crystal & symmetry & system & method & remark & result \\
\hline
CrGeO3 & Pmma & spins alternating (100) planes & rVV10 & - & mass density 4.582 g/cm^3; average nearest-neighbor distance ⟨dNN⟩ 1.855 Å \\
In3AlP2Sb2 & P3m1 & - & r2SCAN meta-GGA & - & mass density 4.881 g/cm^3; average nearest-neighbor distance ⟨dNN⟩ 2.590 Å; lattice constant a 4.310 Å; cell parameter along the c axis 14.31 Å; ⟨d⟩ from the P site to its 4 NNs 2.560 Å \\
Zn2PSb3 & Cmc21 & - & r2SCAN meta-GGA & - & mass density 5.321 g/cm^3; average nearest-neighbor distance ⟨dNN⟩ 2.577 Å; lattice constant a 12.79 Å; unit-cell edge length b 7.317 Å; cell parameter along the c axis 7.027 Å; Sb-site bond distance averaged over the first neighbor shell 2.578 Å \\
ZrRu6Si5 & Cmmm & - & r2SCAN meta-GGA & - & mass density 8.827 g/cm^3; average nearest-neighbor distance ⟨dNN⟩ 2.519 Å; lattice constant a 4.200 Å; unit-cell edge length b 12.59 Å; cell parameter along the c axis 5.962 Å; ⟨d⟩ from the Zr site to its 14 NNs 2.788 Å \\
C10H8BrNO2S & P-1 & - & HSE06+D3 & - & mass density 1.727 g/cm^3; average nearest-neighbor distance ⟨dNN⟩ 1.196 Å; lattice constant a 7.809 Å; unit-cell edge length b 8.887 Å; cell parameter along the c axis 9.024 Å; Br-site bond distance averaged over the first neighbor shell 1.891 Å \\
MnFe3PdCo5 & Pmm2 & - & DFT (PBEsol) & doubtful & mass density 9.391 g/cm^3; average nearest-neighbor distance ⟨dNN⟩ 2.446 Å; lattice constant a 2.521 Å; unit-cell edge length b 3.420 Å; cell parameter along the c axis 12.79 Å; ⟨d⟩ from the Co site to its 12 NNs 2.500 Å \\
Fe3Pt4In & Pmmm & - & DFT (PBEsol) & - & mass density 15.34 g/cm^3; average nearest-neighbor distance ⟨dNN⟩ 2.645 Å; lattice constant a 3.793 Å; unit-cell edge length b 3.899 Å; cell parameter along the c axis 7.779 Å; ⟨d⟩ from the In site to its 12 NNs 2.793 Å \\
CdRu2P & Cmcm & - & r2SCAN meta-GGA & - & mass density 9.377 g/cm^3; average nearest-neighbor distance ⟨dNN⟩ 2.441 Å; lattice constant a 3.075 Å; unit-cell edge length b 13.20 Å; cell parameter along the c axis 6.032 Å; ⟨d⟩ from the Cd site to its 13 NNs 2.993 Å \\